Formula, Symmetry, System, Functional, Result
RbBi3S5, Pnma, for T = 300 K, r²SCAN+rVV10, a-axis phonon thermal conductivity κph 0.47 W m-1 K-1; b-axis lattice thermal conductivity 1.6 W m-1 K-1; c-axis lattice thermal conductivity 0.47 W m-1 K-1
Ag2Cr3SbS8, R-3m, at 600 K, r2SCAN meta-GGA, lattice thermal conductivity (kL) 2.1 W m-1 K-1; isotopically pure κph 2.2 W m-1 K-1; lattice thermal conductivity at a grain size of 100 nm 1.6 W m-1 K-1; lattice thermal diffusivity αL 1.0 mm²/s; volumetric heat capacity at constant volume 2.05 MJ/(m³ K); anharmonic phonon linewidth as a percentage of phonon frequency (weighted by heat capacity) 2.7
MgMnN2, R-3m, for T = 600 K, r2SCAN meta-GGA, a-axis phonon thermal conductivity κph 16 W m-1 K-1; b-axis lattice thermal conductivity 16 W m-1 K-1; c-axis lattice thermal conductivity 10 W m-1 K-1
YIn2AlS6, C2/c, at 300 K, r²SCAN+rVV10, a-axis phonon thermal conductivity κph 1.7 W m-1 K-1; b-axis lattice thermal conductivity 1.4 W m-1 K-1; c-axis lattice thermal conductivity 1.7 W m-1 K-1